formula	space group	system	theory	substitution energy [eV]
NaSbZn	P4/nmm	substitutional Cu on the Zn site (CuZn), 1 out of 8	GGA-PBEsol	0.2